At the DFT-PBEsol level, ScHfTi2Sb2 (I4mm) shows a net magnetic moment μ of 0.00 Bohr magnetons per atom.
At the DFT-PBEsol level, TiTa2Nb2 (C2/m) shows a net magnetic moment μ of 0.00 Bohr magnetons per atom.
At the DFT-r2SCAN level, Rb2MnCl6 (Fm-3m) shows a net magnetic moment μ of 0.00 Bohr magnetons per atom.
According to DFT-r2SCAN, HfNb2P (I-4) has a net magnetic moment μ of 0.00 Bohr magnetons per atom.
According to r2SCAN+rVV10, Y3Pt2In3 (P-62m) has a net magnetic moment μ of 0.00 Bohr magnetons per atom.
According to r2SCAN+rVV10, Na2Se2 (P63/mmc) has a net magnetic moment μ of 0.00 Bohr magnetons per atom.
According to rev-vdW-DF2, Pr2Ga (Pnma) (remark: 4f moments left out) has a net magnetic moment μ of 0.00 Bohr magnetons per atom.
At the DFT-r2SCAN level, Al2Ge2O7 (P21/c) shows a net magnetic moment μ of 0.00 Bohr magnetons per atom.